Computed values

At the r2SCAN+rVV10 level, the reaction O-Zr(MeCp)2(OMe)* + NH3 → O-Zr(MeCp)2(NH2)* + MeOH (co-reactant's ligand exchange; following O-H* + Zr(MeCp)2Me(OMe) → O-Zr(MeCp)2(OMe)* + CH4; the grafted Zr is bonded to one O of the surface) on low-cristobalite SiO2(101) carrying 4.9 single (Q³) SiOH groups per 100 Å² (A_cell = 1.63 nm²) (remark: not checked against measurements) shows an adsorption energy before reaction (negative if bound) of -0.53 eV, a reaction energy (from the separated reactants to the separated products) of 0.79 eV, a reaction energy (from the separated reactants to the adsorbed products, before desorption) of -0.11 eV and a desorption energy of the gaseous product of 0.89 eV.